tetragonal CaAl2Te4 in No. 111 by DFT (r2SCAN) (remark: doubtful) → hole mass (harmonic mean over directions) 0.870 m_e
GaN in P42/mnm by DFT (LDA) → hole mass (harmonic mean over directions) 0.810 m_e; vs lab value: GaN (phase not stated): hole mass 0.6 m_e (4 K)